LAK on r2SCAN geometries gives a Zn atom (bonded to 4 O; to 5 O without the defect; 3.81 Å from the defect) at an O vacancy (charge 0; the missing O was bonded to 2 In and 1 Ga; nearest metals In at 1.5 Å, In at 2.0 Å, Ga at 2.9 Å, Ga at 3.2 Å and In at 3.2 Å) in amorphous InGaZnO4 of low density (5.53 g/cm³) (remark: such values missed their lab check; a learned potential made the glass) a ⁶⁷Zn quadrupole coupling C_Q (eQV_zz/h) of -22.0 MHz.